InZnAgTe3 in Cm, monoclinic by r2SCAN+rVV10 → net magnetic moment μ 0.00 μ_B/atom